First-principles data

Formula  Space group  Method  Lightness in the CIE L*a*b* color space  CIELAB a*  Yellowness (b*)  Colour coordinate C* (CIELAB)
orthorhombic Mg$_{5}$Rh$_{6}$Zn  Immm  r2SCAN meta-GGA  77  3  1  3